| Formula | Space group | System | Method | Remark | Result |
|---|---|---|---|---|---|
| CoMn | Pm-3m | - | PET-OMat-S (machine-learned potential) | - | mean atomic volume 11.6 A^3/atom |
| scandium aluminate | R3m | under uniaxial strain of +2% in the [11-20] direction, other dimensions fixed | PET-MAD-S 1.6 (machine-learned potential) | - | E_strained − E_unstrained 3.944 meV/atom; uniaxial normal stress (compression negative) 5.976 GPa |
| C15b Laves phase MgCu4Sn | - | - | optB88-vdW | doubtful: it includes the strain energy of another functional's geometry | formation energy per atom -0.12 eV atom⁻¹ |
| RhCu | P-6m2 | -1% (0001) biaxial strain | PBEsol | doubtful | maximum site-projected spin moment 0.000 μ_B |